Compound	Symmetry	Case	Theory	Remark	Result
rhombohedral InGaMgO₄	No. 160	neutral oxygen monovacancy (next to 3 In and 1 Mg), 28-atom cell, from the pure elements	SevenNet-l3i5 (machine-learned potential)	-	defect formation energy 5.0 eV
1T-HfSe₂	No. 164	antimony replacing selenium, 1 in 18	PBE+D3(BJ)	doubtful	net spin moment of the cell 0.240 μB; largest spin moment on one atom 0.036 μB
CuO	-	(101)-oriented film, about 8 Å thick	r²SCAN	-	density of states within about 0.2 eV of the Fermi level 0.677 states/eV per atom
rhombohedral AlGa₃P₂As₂	No. 160	-	GFN1-xTB (tight binding)	-	volume 23 Å³/atom